Calculated properties

[r2SCAN+rVV10] MgNi4S5 (space group Amm2): average volume per atom = 15 A^3/atom
[DFT-r2SCAN] CaGa2WTe6 (space group P-1): average volume per atom = 34 A^3/atom
[DFT-r2SCAN] Mn5Sc (space group Amm2, #38): average volume per atom = 17 A^3/atom
[DFT-r2SCAN] VMnNi2Sb2 (space group F-43m): average volume per atom = 17 A^3/atom
[r2SCAN+U] Sc2FeCuO5 (space group P-6m2, #187): average volume per atom = 12 A^3/atom
[r2SCAN+U] Au2Co2O5 (space group P-3m1, #164): average volume per atom = 12 A^3/atom
[r2SCAN+rVV10] Al2BeGe2As4 (space group C2, #5): average volume per atom = 21 A^3/atom
[r2SCAN+rVV10] MgCN2 (space group Cmcm, #63): average volume per atom = 13 A^3/atom
[DFT-r2SCAN] Ti3CoB (space group Pm-3m): average volume per atom = 15 A^3/atom
[r2SCAN+rVV10] CdCsAs (space group P-6m2, #187), spin-unpolarized: average volume per atom = 34 A^3/atom
[DFT-r2SCAN] Mg2NiTi5N8 (space group C2/m): average volume per atom = 10 A^3/atom
[DFT-r2SCAN] Li2GeIrO6 (space group R3, #146): average volume per atom = 9 A^3/atom
[DFT-r2SCAN] YGa3O6 (space group P42/nmc): average volume per atom = 10 A^3/atom
[DFT-r2SCAN] Ta2Sc2N (space group P4/nmm, #129): average volume per atom = 17 A^3/atom
[DFT-r2SCAN] RuGa5O4 (space group P-42m, #111): average volume per atom = 14 A^3/atom
[DFT-r2SCAN] TiTaC (space group Pmn21): average volume per atom = 14 A^3/atom